Calculated properties

In2TeS2 (R3m) by r2SCAN+rVV10 -> rigidity modulus 15 GPa, Young's modulus 40 GPa
Mn8Co (I4/mmm, tetragonal) by r2SCAN meta-GGA -> energy released on N2 uptake 3.10 eV per molecule, relative mass taken up as N2 in the first step 4.2 %
chalcopyrite CuGaSe2 (I-42d) by derived from AFQMC on cohesion (with the RPA's size correction) -> electron correlation contribution to the cohesive energy 1.67 eV/atom
CuMnGaSe3 (Cm, monoclinic) by r2SCAN+rVV10 -> D_calc 5.22 g/cm3, formation energy ΔEcp relative to the most competing phases 30 meV/atom, cohesive energy per atom 3.78 eV/atom